formula, symmetry, theory, remark, computed band gap [eV]
orthorhombic TiSi2O6, #21, DFT-PBEsol, doubtful, 4.2